Crystal  Symmetry  System  Theory  Result  measured
antiperovskite Co₃SnC  -  +2.4% (001) biaxial strain, out-of-plane dimension fixed  DFT (LDA)  density of states within about 0.2 eV of the Fermi energy 0.988 states/eV per atom; degree of spin polarisation around E_F -0.39 %; largest single-site spin moment (m_max) 0.462 Bohr magnetons  -
tin hafnium oxide (Sn₃HfO₈)  R3̄, #148  -  DFT-PBEsol  lowest optical phonon frequency at Γ (imaginary shown as negative) -107.1 cm⁻¹  -
W4MoN5  P-6m2  +1% biaxial strain in the (0001) plane  DFT-PBE  density of states within about 0.2 eV of the Fermi energy 0.538 states/eV per atom; strain-induced change in total energy 4.162 meV/atom; ⟨σ_∥⟩ (tension positive) 6.270 GPa  -
willemite-II Si₃N₄  I4̄3d, #220  -  PBE0  computed bandgap energy 6.26 eV  Si3N4 (amorphous): band gap 5.0 eV (approximate value)
TaNb2ZrN4  R3m  -  DFT-PBE  theoretical density 9.617 g cm⁻³; average nearest-neighbor distance 2.213 angstrom; lattice constant a 3.154 angstrom; c lattice constant 30.90 angstrom; average of the 6 shortest interatomic distances from the Zr site 2.281 angstrom  -
hafnium zirconium niobium nitride (Hf₂ZrNb₃N₆)  P3m1, #156  biaxially strained by +1% in the (0001) plane  DFT (LDA)  density of states within about 0.4 eV of the Fermi energy 0.385 states/eV per atom; strain-induced change in total energy 3.197 meV/atom; ⟨σ_∥⟩ (tension positive) 5.010 GPa  -
Ti₈Al₄CN₃  P3̄m1, #164  biaxially strained by -1% in the (0001) plane  DFT-PBEsol  volume 12.9 Å^3/atom  -
bismuth gallium oxide (BiGaO₃)  C2/m, #12  uniaxially strained by -0.8% along [001]  PBE+D4  computed minimum direct energy gap 1.760 eV  -